Simulation summary

Al₄CdP₄Se in R3m was studied in r2SCAN meta-GGA, where its ν of the strongest IR band equals 429 cm⁻¹, its absolute infrared intensity of the most intense band equals 2771 km/mol, its total infrared absorption intensity equals 4508 km/mol and its highest polar LO phonon frequency equals 480 cm⁻¹.
BaAg2F6 in P-31m was studied in PBEsol+U, where its ν of the strongest IR band equals 385 cm⁻¹, its absolute infrared intensity of the most intense band equals 527 km/mol, its total infrared absorption intensity equals 1867 km/mol and its highest polar LO phonon frequency equals 464 cm⁻¹.
Within r²SCAN+rVV10 and r²SCAN, Sr₉As₄S₁₅ in R3m is found to have a ν of the strongest IR band of 202 cm⁻¹, an absolute infrared intensity of the most intense band of 1683 km/mol, a total infrared absorption intensity of 8264 km/mol and a highest polar LO phonon frequency of 372 cm⁻¹.
Ag₃GeF₇ in Cm was studied in r2SCAN meta-GGA, where its ν of the strongest IR band equals 592 cm⁻¹, its absolute infrared intensity of the most intense band equals 297 km/mol, its total infrared absorption intensity equals 2143 km/mol and its highest polar LO phonon frequency equals 634 cm⁻¹.
Within r2SCAN meta-GGA, ZnCs₃H₅ in I4/mcm is found to have a ν of the strongest IR band of 553 cm⁻¹, an absolute infrared intensity of the most intense band of 2866 km/mol, a total infrared absorption intensity of 11866 km/mol and a highest polar LO phonon frequency of 1464 cm⁻¹.
CaNi₃C₄O₁₂ in R32 was studied in r²SCAN+U and HSE06, where its ν of the strongest IR band equals 1411 cm⁻¹, its absolute infrared intensity of the most intense band equals 8091 km/mol, its total infrared absorption intensity equals 15921 km/mol and its highest polar LO phonon frequency equals 1614 cm⁻¹.
Nb₂Ca₄O₉ in P2₁/c was studied in r2SCAN meta-GGA, where its ν of the strongest IR band equals 535 cm⁻¹, its absolute infrared intensity of the most intense band equals 1460 km/mol, its total infrared absorption intensity equals 17571 km/mol and its highest polar LO phonon frequency equals 802 cm⁻¹.
ScBiCa₂O₆ in P2₁/c was studied in r2SCAN meta-GGA, where its ν of the strongest IR band equals 539 cm⁻¹, its absolute infrared intensity of the most intense band equals 897 km/mol, its total infrared absorption intensity equals 9151 km/mol and its highest polar LO phonon frequency equals 686 cm⁻¹.
CsW3Br3Cl4 in P-31c was studied in r²SCAN+U+rVV10 and r²SCAN+U, where its ν of the strongest IR band equals 170 cm⁻¹, its absolute infrared intensity of the most intense band equals 95.7 km/mol, its total infrared absorption intensity equals 548 km/mol and its highest polar LO phonon frequency equals 324 cm⁻¹.
Within r²SCAN+rVV10 and r²SCAN, ZnBa₂SbP in P2₁/m is found to have a ν of the strongest IR band of 342 cm⁻¹, an absolute infrared intensity of the most intense band of 576 km/mol, a total infrared absorption intensity of 1901 km/mol and a highest polar LO phonon frequency of 370 cm⁻¹.
scheelite-type sodium perrhenate was studied in r2SCAN meta-GGA, where its ν of the strongest IR band equals 912 cm⁻¹, its absolute infrared intensity of the most intense band equals 945 km/mol, its total infrared absorption intensity equals 2091 km/mol and its highest polar LO phonon frequency equals 968 cm⁻¹.
V₅CdK₄O₁₅Cl in P4 was studied in r2SCAN meta-GGA, where its ν of the strongest IR band equals 699 cm⁻¹, its absolute infrared intensity of the most intense band equals 8523 km/mol, its total infrared absorption intensity equals 23280 km/mol and its highest polar LO phonon frequency equals 1050 cm⁻¹.
Within r2SCAN meta-GGA, Sr₂BN₂I in P2₁/m is found to have a ν of the strongest IR band of 1722 cm⁻¹, an absolute infrared intensity of the most intense band of 1176 km/mol, a total infrared absorption intensity of 3556 km/mol and a highest polar LO phonon frequency of 1773 cm⁻¹.
Within r2SCAN meta-GGA, cesium monofluorophosphate in Pnma is found to have a ν of the strongest IR band of 1152 cm⁻¹, an absolute infrared intensity of the most intense band of 789 km/mol, a total infrared absorption intensity of 2611 km/mol and a highest polar LO phonon frequency of 1200 cm⁻¹.
Within r2SCAN meta-GGA, Sr2NdBiO6 in P21/c is found to have a ν of the strongest IR band of 264 cm⁻¹, an absolute infrared intensity of the most intense band of 1015 km/mol, a total infrared absorption intensity of 7940 km/mol and a highest polar LO phonon frequency of 626 cm⁻¹.
UCoBa₂O₆ in Fm3̄m was studied in r²SCAN+U and HSE06, where its ν of the strongest IR band equals 550 cm⁻¹, its absolute infrared intensity of the most intense band equals 4533 km/mol, its total infrared absorption intensity equals 8028 km/mol and its highest polar LO phonon frequency equals 675 cm⁻¹.
CdCs₃Cl₅ in I4/mcm was studied in r²SCAN+rVV10 and r²SCAN, where its ν of the strongest IR band equals 266 cm⁻¹, its absolute infrared intensity of the most intense band equals 202 km/mol, its total infrared absorption intensity equals 804 km/mol and its highest polar LO phonon frequency equals 288 cm⁻¹.
MoInO₄ in Cmmm was studied in r²SCAN+U and HSE06, where its ν of the strongest IR band equals 549 cm⁻¹, its absolute infrared intensity of the most intense band equals 2634 km/mol, its total infrared absorption intensity equals 8629 km/mol and its highest polar LO phonon frequency equals 856 cm⁻¹.
Within r²SCAN+rVV10 and r²SCAN, TiCr₂O₈ in C2/c is found to have a ν of the strongest IR band of 754 cm⁻¹, an absolute infrared intensity of the most intense band of 3479 km/mol, a total infrared absorption intensity of 11366 km/mol and a highest polar LO phonon frequency of 1104 cm⁻¹.
AlCdSbSe in R3m was studied in r²SCAN+rVV10 and r²SCAN, where its ν of the strongest IR band equals 324 cm⁻¹, its absolute infrared intensity of the most intense band equals 377 km/mol, its total infrared absorption intensity equals 909 km/mol and its highest polar LO phonon frequency equals 366 cm⁻¹.
DyCrTeO6 in P-31c was studied in r²SCAN+U and HSE06, where its ν of the strongest IR band equals 473 cm⁻¹, its absolute infrared intensity of the most intense band equals 2312 km/mol, its total infrared absorption intensity equals 6621 km/mol and its highest polar LO phonon frequency equals 748 cm⁻¹.
Ga₂BaAs₂O₇ in R32 was studied in r2SCAN meta-GGA, where its ν of the strongest IR band equals 637 cm⁻¹, its absolute infrared intensity of the most intense band equals 2170 km/mol, its total infrared absorption intensity equals 6704 km/mol and its highest polar LO phonon frequency equals 989 cm⁻¹.
Within r2SCAN meta-GGA, YAl7N8 in Cm is found to have a ν of the strongest IR band of 644 cm⁻¹, an absolute infrared intensity of the most intense band of 2717 km/mol, a total infrared absorption intensity of 17637 km/mol and a highest polar LO phonon frequency of 878 cm⁻¹.
Within r²SCAN+U, NiZnY₂O₆ in R3̄ is found to have a ν of the strongest IR band of 496 cm⁻¹, an absolute infrared intensity of the most intense band of 2013 km/mol, a total infrared absorption intensity of 7429 km/mol and a highest polar LO phonon frequency of 690 cm⁻¹.
CuBaAs₂O₇ in P2₁/c was studied in r²SCAN and HSE06, where its ν of the strongest IR band equals 804 cm⁻¹, its absolute infrared intensity of the most intense band equals 539 km/mol, its total infrared absorption intensity equals 5867 km/mol and its highest polar LO phonon frequency equals 928 cm⁻¹.
Within r²SCAN+U and HSE06, BaMoP₂O₈ in P1̄ is found to have a ν of the strongest IR band of 919 cm⁻¹, an absolute infrared intensity of the most intense band of 3138 km/mol, a total infrared absorption intensity of 11909 km/mol and a highest polar LO phonon frequency of 1181 cm⁻¹.
LaTeCl in P4/nmm was studied in r²SCAN+rVV10 and r²SCAN, where its ν of the strongest IR band equals 143 cm⁻¹, its absolute infrared intensity of the most intense band equals 321 km/mol, its total infrared absorption intensity equals 792 km/mol and its highest polar LO phonon frequency equals 247 cm⁻¹.
Within r²SCAN+rVV10 and r²SCAN, Mg₂CaSb₂ in P3̄m1 is found to have a ν of the strongest IR band of 228 cm⁻¹, an absolute infrared intensity of the most intense band of 782 km/mol, a total infrared absorption intensity of 1617 km/mol and a highest polar LO phonon frequency of 265 cm⁻¹.
Within r2SCAN meta-GGA, tetragonal Ruddlesden-Popper Hf₂Sr₃O₇ is found to have a ν of the strongest IR band of 601 cm⁻¹, an absolute infrared intensity of the most intense band of 3379 km/mol, a total infrared absorption intensity of 12189 km/mol and a highest polar LO phonon frequency of 752 cm⁻¹.
Ga₃AgAs₂Se₂ in P4̄m2 was studied in r2SCAN meta-GGA, where its ν of the strongest IR band equals 263 cm⁻¹, its absolute infrared intensity of the most intense band equals 502 km/mol, its total infrared absorption intensity equals 1353 km/mol and its highest polar LO phonon frequency equals 285 cm⁻¹.
Within r2SCAN meta-GGA, PrBi2O4Br in P4/mmm is found to have a ν of the strongest IR band of 261 cm⁻¹, an absolute infrared intensity of the most intense band of 5118 km/mol, a total infrared absorption intensity of 7432 km/mol and a highest polar LO phonon frequency of 521 cm⁻¹.
Within r2SCAN meta-GGA, Dy₂ZnS₂O₁₄Te₂ in P1̄ is found to have a ν of the strongest IR band of 1165 cm⁻¹, an absolute infrared intensity of the most intense band of 2311 km/mol, a total infrared absorption intensity of 14280 km/mol and a highest polar LO phonon frequency of 1229 cm⁻¹.